Calculated properties

We ran DFT-r2SCAN on Cu4Al [P2_13] (under biaxial strain of +2% in the (110) plane, other dimensions fixed) (remark: doubtful) and found that its average DOS within approximately ±0.4 eV of the Fermi level is 0.291 states/eV per atom.
We ran DFT-r2SCAN on Ba2VO3H [Immm] and found that its E_f is -2.41 eV per atom.
We ran DFT-r2SCAN on PrMnTiSn2 [I-4m2] (remark: doubtful) and found that its E_f is -0.53 eV per atom.
We ran PET-MAD-S 1.6 (machine-learned potential) on Ca3ScAu4 [P4/mmm] (-1.5% equibiaxial strain in (001)) and found that its strain-induced change in total energy is 3.110 meV/atom and its average of the two in-plane principal stresses (tension taken as positive) is -1.481 GPa.
We ran AM05 on Cd6S5Se [R3m] (at 2 GPa) and found that its calculated min. direct gap is 0.814 eV.
When Ag3SCl2 [Immm] is calculated with MGGAC, the average DOS within approximately ±0.2 eV of the Fermi level is 0.369 states/eV per atom.
When FeNiAu2 [P4mm] is calculated with DFT-r2SCAN (remark: doubtful: it includes the strain energy of another functional's geometry), the E_f is 0.06 eV per atom.
When NaGaGeSe4 [I-4] (lattice parameters set to AgGaGeSe4 values) is calculated with DFT-HSE06, the calculated band-gap energy is 2.96 eV.